Calculated properties

Q: What does the Bethe-Salpeter equation for an X-ray absorption spectrum (on r²SCAN's bands) give for Bi2 S5 Sn2 (Pnma) (element: S) (remark: at one of S's 5 sites)?
A: The cross-section at the first peak of the S K edge by the Bethe-Salpeter equation is 0.32 Mb.

Task: estimate the r2SCAN result for brownmillerite Sr2In2O5 (Ima2).
Answer: lattice thermal conductivity along a at 300 K by the Boltzmann equation in r2SCAN 2.37 W/(m K), lattice thermal conductivity along b at 300 K by the Boltzmann equation in r2SCAN 2.50 W/(m K), lattice thermal conductivity along c at 300 K by the Boltzmann equation in r2SCAN 2.61 W/(m K), free path beyond which half of the heat is carried at 300 K by the Boltzmann equation in r2SCAN 29.3 nm, mean lattice thermal conductivity with one isotope of each element at 300 K by the Boltzmann equation in r2SCAN 2.50 W/(m K) and share of the heat-carrying phonons' scattering that is by four-phonon collisions at 300 K by the Boltzmann equation in r2SCAN 8.3 %

Task: estimate the Boltzmann equation in the hybrid HSE06 result for Si1 Te1 Y2 (R-3m) (temperature: 300) (remark: without scattering by electrons; metallic, and in good metals electrons carry most of the heat; the lattice part leaves out scattering by electrons, so may be too high).
Answer: mean lattice thermal conductivity at 300 K by the Boltzmann equation in HSE06 12.49 W/(m K), lattice thermal conductivity in its worst direction at 300 K by the Boltzmann equation in HSE06 12.24 W/(m K) and ratio of the best direction's lattice thermal conductivity to the worst's at 300 K by the Boltzmann equation in HSE06 1.06

Task: estimate the Boltzmann equation in r²SCAN+rVV10 result for Ba2 P2 Zn1 (Ibam).
Answer: share of the lattice thermal conductivity that is tunnelling between modes at 300 K by the Boltzmann equation in r2SCAN 5.51 %, ratio of the best direction's lattice thermal conductivity to the worst's at 300 K by the Boltzmann equation in r2SCAN 1.53, lattice thermal conductivity in its worst direction at 300 K by the Boltzmann equation in r2SCAN 1.73 W/(m K), mean width of the phonons, as a share of their frequency, at 300 K by the Boltzmann equation in r2SCAN 2.61 % and mean lattice thermal conductivity in r2SCAN with dispersion forces at 300 K 2.19 W/(m K)

Task: estimate the DD-RSH-CAM with spin-orbit coupling result for Cd2 Ge1 Se4 (I-4).
Answer: theoretical excess of the least direct gap over the band gap by DD-RSH-CAM 0.00 eV

Task: estimate the a thermal average over PBEsol's bands (fitted to HSE06's, with spin-orbit coupling) result for Al4 C2 S1 Se1 (I-4).
Answer: holes' conductivity mass on HSE06's bands 0.909 mₑ

Q: What does r2SCAN give for Y2CoSi2 (C2/m) (remark: the magnetic order is undecided)?
A: The magnetic moment is 0.07 μB/atom.

Q: What does r2SCAN give for Mg7SiN6 (Ibam)?
A: The lattice thermal conductivity in its best direction at 300 K by the Boltzmann equation in r2SCAN is 9.09 W/(m K).